NiGaSnSiO6 in R3, #146
functional: PBEsol
remark: doubtful: the cell and its end members may not have kept one structure
excess enthalpy over a mechanical mixture of R3 NiGaSi2O6 and R3 NiGaSn2O6: 60.19 meV atom⁻¹

IrPTe in Pbca, (001) surface, 12.2 Å film
functional: rev-vdW-DF2
CBM depth below vacuum: 4.60 eV